DFT results

The (010) surface plane of CHf4N5Zr2 [C2/m] (9.6 Å thick) was studied in DFT (r2SCAN), where its surface formation energy equals 2.96 J m⁻².

The (010) surface plane of F2H3K5 [C2/m] (7.7 Å thick) was studied in MS1 (remark: doubtful: it includes the strain energy of another functional's geometry), where its surface formation energy equals 0.35 J m⁻².

Carbon-site germanium (GeC) in anti-CdI2-type ditantalum carbide (1 out of 9) was studied in SG4, where its electronic density of states near the Fermi level (within about 0.4 eV) equals 0.355 states/eV per atom.

Within DFT (r2SCAN), the (010) surface of CsKC2 [Pnma] (5.9 Å film) is found to have an ionization potential (IP) of 3.20 eV.

The (100) surface plane of CoIr3 [I4/mmm] (3.7 Å thick) was studied in DFT (r2SCAN), where its magnetization M equals 0.87 μB per atom.

Chlorine-site sulfur (SCl) (site 1 of 2) in Cl5FRb2Re [I4mm] (1 out of 20) was studied in hybrid DFT (HSE06), where its unit cell dimension a equals 7.250 Å, its cell parameter along the c axis equals 9.768 Å, its avg. dopant–NN distance equals 2.087 Å and its volumetric strain based on volume per atom equals -0.248 %.

Bromine-site tellurium (TeBr) in Br6MgRbSb [P312] (16.7% Te doping) was studied in DFT (r2SCAN) (remark: doubtful: the k-mesh, or the interpolation on it, may be too coarse), where its net spin magnetisation per cell equals 0.500 Bohr magnetons and its largest atomic spin magnetic moment equals 0.244 Bohr magnetons.

Within DFT (r2SCAN), rhodium-site silver (AgRh) (site 1 of 2) in Al6CuNi2Rh3 [C2/m] (1 out of 9) is found to have a substitutional energy of 2.48 eV.